Computed values

| crystal | case | theory | remark | result |
|---|---|---|---|---|
| the gas-phase dissociative ionization e⁻ + PH2(SH) → PH2⁺ + SH + 2 e⁻ | - | ωB97M-V//ωB97X-D3(BJ) | not checked against measurements | thermochemical threshold energy at 0 K 12.52 eV |
| α-cristobalite SiO2(101) with 4.9 single silanols per nm² | reaction O-AlMe(OiPr)* + H2O → O-Al(OH)(OiPr)* + CH4 (co-reactant's ligand exchange; following O-H* + AlMe2(OiPr) → O-AlMe(OiPr)* + CH4; the grafted Al is bonded to one O and one OH of the surface), 1.63 nm² cell | r2SCAN+rVV10 | this method missed its lab check on barriers; a lower path may exist | activation barrier (from the adsorbed state) 1.22 eV; transition-state energy (relative to the separated reactants) 0.29 eV; reverse barrier (from the adsorbed products) 1.95 eV |
| a-InGaZnO (In:Ga:Zn = 2:1:2) | metal atom (of those within 4 Å) whose 1s level changes most at interstitial H (charge +1) | HSE06 ΔSCF on r2SCAN geometries | not checked against measurements; a learned potential made the glass; some sites aren't minima in HSE06; some sites include a lasting rearrangement of the glass | scatter (1σ) of the core-level Zn 2p binding-energy shift (over 7 sites where that is Zn) 0.24 eV |
| otherwise bare Y₂O₃(111) slab in the bixbyite structure carrying 9.3 adsorbed HCl per nm² | 1.94 nm² surface cell | r2SCAN+rVV10 | a rebuilt layer, which a real surface needn't reach; from a provisional projection | mean ICOHP of the intact back bonds to O before the modification (lifted surface Y bonded to 5 Cl of the added atoms) -4.23 eV; mean ICOHP of the intact back bonds to O after the modification (lifted surface Y bonded to 5 Cl of the added atoms) -2.91 eV |
| 5-layer stack of WS2 in AbA CaC AbA BaB AcA stacking | stacking notation starts at the bottom, capitals mark anions | r2SCAN+rVV10 | - | spacing between the facing atomic planes of layers 1 and 2 (from the bottom) 3.129 Å; spacing between the facing atomic planes of layers 2 and 3 (from the bottom) 3.119 Å; spacing between the facing atomic planes of layers 3 and 4 (from the bottom) 3.127 Å; spacing between the facing atomic planes of layers 4 and 5 (from the bottom) 3.129 Å |
| reconstructed clean β-Ga₂O₃(010) surface after replacement of 2.9 O atoms per nm² with 2 F each | removal of one surface atom as GaF3(g), 1.37 nm² surface cell | RPBE//r2SCAN+rVV10 | not checked against measurements; a rebuilt layer, which a real surface needn't reach; an upper bound | removal energy (at the easiest site found, with any ligands taken from the surface) 3.94 eV |
| the aqueous conversion of [WO2(C9H6NO)(OH)(H2O)] (distorted octahedral, singlet, ligand bound by 1 phenolic O and 1 ring N) to [WO2(C9H6NO)(OH)] (trigonal bipyramidal, singlet, ligand bound by 1 phenolic O and 1 ring N) | balanced by liquid water; ligand, in any protonation state: 8-hydroxyquinolinate | r2SCAN-D4/SMD//B3LYP-D4 with no outer waters | not checked against measurements | standard Gibbs energy change at 25 °C 12.9 kJ/mol |
| amorphous InGaZnO4 of low density (5.24 g/cm³) | defect-free, quenched sample 6 | HSE06 ΔSCF on r2SCAN geometries | such values missed their lab check; a learned potential made the glass | change in the mean binding-energy difference O 1s less In 3d (relative to crystalline In2O3) 0.17 eV; change in the mean binding-energy difference O 1s less Ga 2p (relative to crystalline β-Ga2O3) -0.20 eV; change in the mean binding-energy difference O 1s less Zn 2p (relative to crystalline ZnO) -0.38 eV |